{"compound": "reaction Ni(CH2CHCH2)(Cp)* → Ni(Cp)* + CH2CHCH2* on Ni/Si-terminated NiSi(111) precovered with 1.7 CH2CHCH2 per nm²", "system": "slab area 1.16 × 10⁻¹⁴ cm² per cell", "method": "harmonic transition-state theory on r2SCAN+rVV10//rev-vdW-DF2", "remark": "the same calculation in rev-vdW-DF2 missed its lab check on clean surfaces' barriers; only an estimate, as no saddle converged; may be too fast, as any rise to the separated fragments isn't counted", "base-10 logarithm of the forward reaction rate constant in s⁻¹ at 200 °C": 8.5, "base-10 logarithm of the forward reaction rate constant in s⁻¹ at 300 °C": 9.3, "base-10 logarithm of the forward reaction rate constant in s⁻¹ at 400 °C": 9.9, "log10 of the reactive sticking probability at 300 °C, assuming no blocking by the layer": 0.0}
{"compound": "bond scission of adsorbed CHCHCHCHCCH that gives CHCCHCHCHC* and H* on copper (111)", "method": "harmonic transition-state theory on r2SCAN+rVV10//rev-vdW-DF2", "remark": "the same calculation in rev-vdW-DF2 missed its lab check on barriers", "base-10 logarithm of the forward reaction rate constant in s⁻¹ at 200 °C": 6.6, "base-10 logarithm of the forward reaction rate constant in s⁻¹ at 300 °C": 7.7, "base-10 logarithm of the forward reaction rate constant in s⁻¹ at 400 °C": 8.5, "log10 of the backward rate constant in site⁻¹ s⁻¹ at 300 °C and unit coverages": 7.6}
{"compound": "CHCHCH* → C2H2* + CH* on Rh(100)", "method": "harmonic transition-state theory on optB88-vdW//rev-vdW-DF2", "remark": "the same calculation in rev-vdW-DF2 missed its lab check on barriers", "base-10 logarithm of the forward reaction rate constant in s⁻¹ at 200 °C": 3.1, "base-10 logarithm of the forward reaction rate constant in s⁻¹ at 300 °C": 4.9, "base-10 logarithm of the forward reaction rate constant in s⁻¹ at 400 °C": 6.2, "log10 of the backward rate constant in site⁻¹ s⁻¹ at 300 °C and unit coverages": -1.3}
{"compound": "reaction MoH2Cp2* + O* → MoH2(cyclo[CCHCHCHCH])(Cp)* + OH* on Mo(111)", "method": "harmonic transition-state theory on rev-vdW-DF2", "remark": "this method missed its lab check on barriers; an adsorbate's ring lies on the surface, and has nearly left its metal; further bonds break past the saddle", "log10(kf/s⁻¹) at 200 °C, per site at unit coverages": 0.7, "log10(kf/s⁻¹) at 300 °C, per site at unit coverages": 2.8, "log10(kf/s⁻¹) at 400 °C, per site at unit coverages": 4.4, "log10 of the backward rate constant in site⁻¹ s⁻¹ at 300 °C and unit coverages": 5.5}
{"compound": "elementary step CH2C(CH)O* → CH2C(C)O* + H* on the Al/Cu-terminated η2-CuAl(001) surface, with cell axes ordered b < c < a", "method": "harmonic transition-state theory on RPBE//rev-vdW-DF2", "base-10 logarithm of the forward reaction rate constant in s⁻¹ at 200 °C": -2.0, "base-10 logarithm of the forward reaction rate constant in s⁻¹ at 300 °C": 0.6, "base-10 logarithm of the forward reaction rate constant in s⁻¹ at 400 °C": 2.5, "log10 of the backward rate constant in site⁻¹ s⁻¹ at 300 °C and unit coverages": 4.6}
{"compound": "reaction Ru(Me-amd)2(CO)2* → Ru(Me-amd)2(CO)* + CO* on Al-terminated RuAl(100) precovered with 14.9 Al per nm²", "system": "1.61 nm² cell, Me-amd: N,N'-dimethylacetamidinate", "method": "harmonic transition-state theory on optB88-vdW//rev-vdW-DF2", "remark": "the same calculation in rev-vdW-DF2 missed its lab check on clean surfaces' barriers; the surface itself rearranges; the saddle has no imaginary mode on a rigid slab; the layer is metastable; an earlier saddle may be higher; may be too fast, as any rise to the separated fragments isn't counted", "base-10 logarithm of the forward reaction rate constant in s⁻¹ at 200 °C": 4.9, "base-10 logarithm of the forward reaction rate constant in s⁻¹ at 300 °C": 6.1, "base-10 logarithm of the forward reaction rate constant in s⁻¹ at 400 °C": 6.9}
{"compound": "Co(CH2CCH2)(CO)2* → Co(CH2CCH2)(CO)* + CO* on Co(0001)", "method": "harmonic transition-state theory on rev-vdW-DF2", "remark": "this method missed its lab check on barriers; the saddle has no imaginary mode on a rigid slab; an earlier saddle may be higher", "base-10 logarithm of the forward reaction rate constant in s⁻¹ at 200 °C": 12.2, "base-10 logarithm of the forward reaction rate constant in s⁻¹ at 300 °C": 12.4, "base-10 logarithm of the forward reaction rate constant in s⁻¹ at 400 °C": 12.5, "log10 of the backward rate constant in site⁻¹ s⁻¹ at 300 °C and unit coverages": 9.7}
{"compound": "AlH(CH3)2* → AlH(CH3)* + CH3* on the Al/Rh-terminated RhAl(110) surface with 15.8 preadsorbed Al atoms/nm²", "system": "slab area 1.01 × 10⁻¹⁴ cm² per cell", "method": "harmonic transition-state theory on optB88-vdW//rev-vdW-DF2", "remark": "the same calculation in rev-vdW-DF2 missed its lab check on clean surfaces' barriers; the surface itself rearranges", "base-10 logarithm of the forward reaction rate constant in s⁻¹ at 200 °C": 12.4, "base-10 logarithm of the forward reaction rate constant in s⁻¹ at 300 °C": 12.4, "base-10 logarithm of the forward reaction rate constant in s⁻¹ at 400 °C": 12.4, "log10 γ at 300 °C, γ = reaction probability per gas-surface collision": 0.0}
{"compound": "surface reaction MoF5* + SiH3* → MoF4* + SiH3F* on the mixed Mo/Si-terminated (110) surface of tetragonal MoSi2", "method": "harmonic transition-state theory on rev-vdW-DF2", "remark": "this method missed its lab check on barriers; a lower path, on which other bonds change too, may exist", "log10(kf/s⁻¹) at 200 °C, per site at unit coverages": 4.3, "log10(kf/s⁻¹) at 300 °C, per site at unit coverages": 5.7, "log10(kf/s⁻¹) at 400 °C, per site at unit coverages": 6.8, "log10 of the backward rate constant in site⁻¹ s⁻¹ at 300 °C and unit coverages": -3.7}
{"compound": "reaction cyclo[C(CH3)(NCH3)N(CH3)Si]* → SiN(C(CH3)(NCH3))(CH3)* on Ni(111)", "method": "harmonic transition-state theory on RPBE//rev-vdW-DF2", "remark": "a bond is so stretched that an adsorbate may be little more than its pieces; the saddle has no imaginary mode on a rigid slab", "base-10 logarithm of the forward reaction rate constant in s⁻¹ at 200 °C": 9.9, "base-10 logarithm of the forward reaction rate constant in s⁻¹ at 300 °C": 10.3, "base-10 logarithm of the forward reaction rate constant in s⁻¹ at 400 °C": 10.6}
{"compound": "the reaction CCHCHCHCO* → CCHCHCHC* + O* on Ir(100)", "method": "harmonic transition-state theory on r2SCAN+rVV10//rev-vdW-DF2", "remark": "the same calculation in rev-vdW-DF2 missed its lab check on barriers", "base-10 logarithm of the forward reaction rate constant in s⁻¹ at 200 °C": 5.6, "base-10 logarithm of the forward reaction rate constant in s⁻¹ at 300 °C": 6.8, "base-10 logarithm of the forward reaction rate constant in s⁻¹ at 400 °C": 7.7, "log10 of the backward rate constant in site⁻¹ s⁻¹ at 300 °C and unit coverages": 5.2}
{"compound": "the reaction MoF6* → MoF5* + F* on Si-terminated Mo3Si(110) precovered with 5.9 CH3 per nm²", "system": "1.35 nm² cell", "method": "harmonic transition-state theory on rev-vdW-DF2", "remark": "this method missed its lab check on clean surfaces' barriers; the layer rearranges into a higher form than its reference, and a lower one may exist; DFT didn't follow the whole path; may be too fast, as any rise to the separated fragments isn't counted", "base-10 logarithm of the forward reaction rate constant in s⁻¹ at 200 °C": 6.0, "base-10 logarithm of the forward reaction rate constant in s⁻¹ at 300 °C": 6.9, "base-10 logarithm of the forward reaction rate constant in s⁻¹ at 400 °C": 7.6}
{"compound": "the reaction OH* → H* + O* on Ni-terminated δ-Ni2Si(100) (axes b < a < c) precovered with 13.4 Si per nm²", "system": "1.05 nm² cell", "method": "harmonic transition-state theory on optB88-vdW//rev-vdW-DF2", "remark": "the same calculation in rev-vdW-DF2 missed its lab check on clean surfaces' barriers; the surface itself rearranges; the barrier may be too high, as the path starts above the reactants' lowest state", "base-10 logarithm of the forward reaction rate constant in s⁻¹ at 200 °C": 3.6, "base-10 logarithm of the forward reaction rate constant in s⁻¹ at 300 °C": 5.1, "base-10 logarithm of the forward reaction rate constant in s⁻¹ at 400 °C": 6.2, "log10 of the backward rate constant in site⁻¹ s⁻¹ at 300 °C and unit coverages": -2.2}
{"compound": "reaction Ru(C6H6)(chd)* + O* → Ru(cyclo[CH2CHCHCHCHCH])(C6H6)* + OH* on Ru(10-15) precovered with 5.9 O per nm²", "system": "1.69 nm² cell, chd: 1,3-cyclohexadiene", "method": "harmonic transition-state theory on r2SCAN+rVV10//rev-vdW-DF2", "remark": "the same calculation in rev-vdW-DF2 missed its lab check on clean surfaces' barriers; the layer rearranges into a higher form than its reference, and a lower one may exist; an adsorbate's ring lies on the surface, and has nearly left its metal; the barrier may be far too high, as the path may not begin at the reactant's lowest pose; the search may have missed a lower arrangement of the layer; may be too fast, as any rise to the separated fragments isn't counted", "log10(kf/s⁻¹) at 200 °C, per site at unit coverages": -4.3, "log10(kf/s⁻¹) at 300 °C, per site at unit coverages": -1.2, "log10(kf/s⁻¹) at 400 °C, per site at unit coverages": 0.9}
{"compound": "SiI3* → SiI2* + I* on the Si/Ti-terminated C54-TiSi2(131) surface (lattice parameters a < b < c)", "method": "harmonic transition-state theory on RPBE//rev-vdW-DF2", "base-10 logarithm of the forward reaction rate constant in s⁻¹ at 200 °C": 12.0, "base-10 logarithm of the forward reaction rate constant in s⁻¹ at 300 °C": 12.1, "base-10 logarithm of the forward reaction rate constant in s⁻¹ at 400 °C": 12.1, "log10 of the backward rate constant in site⁻¹ s⁻¹ at 300 °C and unit coverages": 7.7}
{"compound": "surface reaction MoF5(ads) + SiH3(ads) → MoF4(ads) + SiH3F(ads) on Si-terminated Mo5Si3(110)", "method": "harmonic transition-state theory on RPBE//rev-vdW-DF2", "log10(kf/s⁻¹) at 200 °C, per site at unit coverages": -2.8, "log10(kf/s⁻¹) at 300 °C, per site at unit coverages": 0.0, "log10(kf/s⁻¹) at 400 °C, per site at unit coverages": 2.1, "log10 of the backward rate constant in site⁻¹ s⁻¹ at 300 °C and unit coverages": -2.6}
{"compound": "reaction Al(iPr-amd)I* → Al(iPr-amd)* + I* on Al/Cu-terminated θ-CuAl2(101)", "system": "iPr-amd: N,N'-diisopropylacetamidinate", "method": "harmonic transition-state theory on RPBE//rev-vdW-DF2", "base-10 logarithm of the forward reaction rate constant in s⁻¹ at 200 °C": 13.0, "base-10 logarithm of the forward reaction rate constant in s⁻¹ at 300 °C": 13.1, "base-10 logarithm of the forward reaction rate constant in s⁻¹ at 400 °C": 13.1, "log10 of the backward rate constant in site⁻¹ s⁻¹ at 300 °C and unit coverages": 8.1}
{"compound": "reaction Zr(N(CH3)2)3(Cp)* → Zr(CH3NCH2)(N(CH3)2)2(Cp)* + H* on Si-terminated ZrSi2(021) (axes c < a < b)", "method": "harmonic transition-state theory on r2SCAN+rVV10//rev-vdW-DF2", "remark": "the same calculation in rev-vdW-DF2 missed its lab check on barriers; no saddle was found on the path", "base-10 logarithm of the forward reaction rate constant in s⁻¹ at 200 °C": 5.4, "base-10 logarithm of the forward reaction rate constant in s⁻¹ at 300 °C": 6.9, "base-10 logarithm of the forward reaction rate constant in s⁻¹ at 400 °C": 8.0, "log10 of the backward rate constant in site⁻¹ s⁻¹ at 300 °C and unit coverages": -2.2, "log10 γ at 300 °C, γ = reaction probability per gas-surface collision": -1.2}
{"compound": "reaction HCl* → Cl* + H* on Al-terminated γ-TiAl(110) precovered with 11.0 Cl per nm²", "system": "slab area 1.37 × 10⁻¹⁴ cm² per cell", "method": "harmonic transition-state theory on r2SCAN+rVV10//rev-vdW-DF2", "remark": "the same calculation in rev-vdW-DF2 missed its lab check on clean surfaces' barriers; the surface itself rearranges; the layer rearranges into a lower form than its reference; the layer has a lower arrangement that the search missed; counts from the reactant's rearranged layer; the top may be too high, as its layer is in a higher form than the reactant's; may include a further rebuilding of the surface; the layer is metastable; the slab's lower magnetic state isn't used", "base-10 logarithm of the forward reaction rate constant in s⁻¹ at 200 °C": -11.9, "base-10 logarithm of the forward reaction rate constant in s⁻¹ at 300 °C": -7.9, "base-10 logarithm of the forward reaction rate constant in s⁻¹ at 400 °C": -5.0}
{"compound": "reaction TiCpCl2* → TiCpCl* + Cl* on Si-terminated TiSi(210) (axes b < c < a)", "method": "harmonic transition-state theory on optB88-vdW//rev-vdW-DF2", "remark": "the same calculation in rev-vdW-DF2 missed its lab check on barriers", "base-10 logarithm of the forward reaction rate constant in s⁻¹ at 200 °C": 8.1, "base-10 logarithm of the forward reaction rate constant in s⁻¹ at 300 °C": 8.9, "base-10 logarithm of the forward reaction rate constant in s⁻¹ at 400 °C": 9.5, "log10 of the backward rate constant in site⁻¹ s⁻¹ at 300 °C and unit coverages": 10.8}
{"compound": "reaction Hf(N(CH3)2)(NH3)(Cp)* → Hf(N(CH3)2)(Cp)* + NH3* on Hf/N-terminated HfN(100)", "method": "harmonic transition-state theory on RPBE//rev-vdW-DF2", "base-10 logarithm of the forward reaction rate constant in s⁻¹ at 200 °C": 11.0, "base-10 logarithm of the forward reaction rate constant in s⁻¹ at 300 °C": 11.4, "base-10 logarithm of the forward reaction rate constant in s⁻¹ at 400 °C": 11.7, "log10 of the backward rate constant in site⁻¹ s⁻¹ at 300 °C and unit coverages": 1.1}
{"compound": "Si2Cl6* → SiCl2SiCl3* + Cl* on Si-terminated IrSi(011) (b < a < c) with 5.1 F nm⁻² preadsorbed", "system": "slab area 1.57 × 10⁻¹⁴ cm² per cell", "method": "harmonic transition-state theory on RPBE//rev-vdW-DF2", "remark": "the saddle has no imaginary mode on a rigid slab; may be too fast, as any rise to the separated fragments isn't counted; the reactant is unbound in this method, so this means little", "base-10 logarithm of the forward reaction rate constant in s⁻¹ at 200 °C": -13.6, "base-10 logarithm of the forward reaction rate constant in s⁻¹ at 300 °C": -9.2, "base-10 logarithm of the forward reaction rate constant in s⁻¹ at 400 °C": -6.1}
{"compound": "the reaction O2* → 2 O* on Si-terminated tetragonal WSi2(112) precovered with 12.9 O per nm²", "system": "1.24 nm² cell", "method": "harmonic transition-state theory on r2SCAN+rVV10//rev-vdW-DF2", "remark": "the same calculation in rev-vdW-DF2 missed its lab check on clean surfaces' barriers; the surface itself rearranges; the layer rearranges into a higher form than its reference, and a lower one may exist; it may split as it lands; may include a further rebuilding of the surface", "base-10 logarithm of the forward reaction rate constant in s⁻¹ at 200 °C": 7.0, "base-10 logarithm of the forward reaction rate constant in s⁻¹ at 300 °C": 8.1, "base-10 logarithm of the forward reaction rate constant in s⁻¹ at 400 °C": 8.9}
{"compound": "on-surface decomposition Co(CH3N(CH3)CH2CHN(CH3)CH3)* → Co* + CH3N(CH3)CH2CHN(CH3)CH3* over Co/Si-terminated CoSi2(110)", "method": "harmonic transition-state theory on optB88-vdW//rev-vdW-DF2", "remark": "the same calculation in rev-vdW-DF2 missed its lab check on barriers", "base-10 logarithm of the forward reaction rate constant in s⁻¹ at 200 °C": 10.8, "base-10 logarithm of the forward reaction rate constant in s⁻¹ at 300 °C": 11.3, "base-10 logarithm of the forward reaction rate constant in s⁻¹ at 400 °C": 11.5, "log10 of the backward rate constant in site⁻¹ s⁻¹ at 300 °C and unit coverages": 6.4}